Simulation summary

According to r2SCAN+U shifted to the HSE06 gap, Zn3Mn2Si4O14 (C2/c) has a refractive index n for 589 nm light polarised nearly normal to the b–c plane of 1.80, a n (E ∥ b, λ = 589 nm) of 1.81 and a refractive index at 589 nm at 7° to the c axis of 1.85.
At the r2SCAN+rVV10 shifted to the HSE06 gap level, Na4ZnAs2 (R-3m) shows a real part of the refractive index at 589 nm with the electric field perpendicular to c of 2.58 and a n (E ∥ c, λ = 589 nm) of 3.50.
At the DFT (r2SCAN) level, Cs2SrCeO4 (P2/m) shows a [10−1] hole mass of 0.70 m0, a hole eff. mass (7° from [101]) of 8.8 m0 and a hole mass along the b-axis of 16 m0.
At the r2SCAN+rVV10 level, La2Pt2Te (P4/mbm) shows an average La Bader charge of 1.60 e, an average Pt Bader charge of -1.24 e and an average Te Bader charge of -0.73 e.